DFT results

According to r²SCAN+rVV10, near-interface O vacancy in HfO2/Si(001) (1.1 Å into the amorphous HfO2 from interface 1, the upper (001) face of Si against HfO2, total charge 0, reaction: the O vacancy + H2 → 2 H on its cations) (remark: one path at one site in one model; the bonds that change differ from those named; more than one step, with one saddle converged; not checked against measurements) has an ETS relative to neutral site + H2(g) of 0.85 eV.

At the r²SCAN+rVV10 level, an O vacancy in the interfacial region of orthorhombic HfO2(100) on amorphous SiO2 (3.0 Å into the orthorhombic HfO2 from interface 1, total charge 0, reaction: among the atoms of the O vacancy + H2, a step that breaks Hf-H and forms Hf-H and Hf-H) (remark: one path at one site in one model; a more direct path may be much lower; a doubtful saddle; no saddle lies above both ends; not checked against measurements) shows an ETS relative to neutral site + H2(g) of -0.65 eV.